crystal, symmetry, system, functional, remark, ionization potential (IP) [eV], expt.
HfSSe, P3m1, "sheet, 4 layers", HSE06@PBE, "doubtful: the k-mesh, or the interpolation on it, may be too coarse", 6.10, -
Ga4AlP5, R3m, "(11-20) surface, 5.8 Å film", DFT (PBEsol), -, 5.45, -
InGaSe2, P-3m1, "sheet, 2 layers", r2SCAN+D4, -, 5.74, -
O2Si, #33, "(010) surface, d_slab = 7.1 Å", DFT (PBE), -, 8.05, O2Si (amorphous): ionisation energy = 9.4 eV
ordered Hf0.75Ti0.25Se2, -, "neutral Se_{Hf} center in a sheet, 36 atoms/cell", HSE06 hybrid DFT, -, 6.04, -
Pt3SSe5, #146, "two-dimensional structure, thickness 1 layer", r2SCAN+rVV10, doubtful, 6.19, -
MgCdCl2Br2, Cm, "sheet, 3 layers", RPBE+D3, doubtful, 7.14, -
Cu3In2O6Sc, #12, "(010) surface, d_slab = 9.8 Å", PBE+U, -, 4.49, -